Simulation summary

With LDA, we obtain for TiVI<sub>6</sub> in P-31m (remark: not the ground state) a net magnetic moment μ of 0.32 Bohr magnetons per atom.
With PBEsol, we obtain for B2PAs in P-4m2 a frequency of the lowest Γ-point optical mode (negative values denote imaginary frequencies) of 245.5 1/cm.
With vdW-DF3-opt1, we obtain for CsBeAs in P4/nmm a B<sub>0</sub> of 24 GPa.
With PBEsol, we obtain for Li2CdSnBr6 in R3 (+0.75% biaxial strain in the (10-10) plane) a calculated energy band gap of 2.38 eV.
With PBEsol, we obtain for BeInAlTeSe3 in P1 a mass density of 4.847 g/cm3, a mean nearest-neighbor separation of 2.349 Å, a lattice parameter a of 5.686 Å, a cell parameter along the b axis of 5.713 Å, a unit cell dimension c of 6.665 Å and an average nearest-neighbor distance around Se (CN = 3) of 2.423 Å.
Calculations on CdHg<sub>2</sub>ZnTe<sub>4</sub> in Cm with MACE-MPA-0 (machine-learned potential) yield an E<sub>form</sub> of -0.33 eV atom⁻¹.
Calculations on YbPdAg<sub>4</sub> in F-43m with MACE-MPA-0 (machine-learned potential) (remark: without LO-TO splitting) yield a highest Γ-point phonon frequency of 239 1/cm.
With r2SCAN, we obtain for ScInS2 in P63/mmc a frequency of the lowest Γ-point optical mode (negative values denote imaginary frequencies) of 30.64 1/cm.